Calculated properties

Compound & Symmetry & Functional & Remark & Energy relative to the R3 order [meV/atom] \\
\hline
InGa3O6 & R32 & DFT-LDA & doubtful: it includes the strain energy of another functional's geometry & 1.639 \\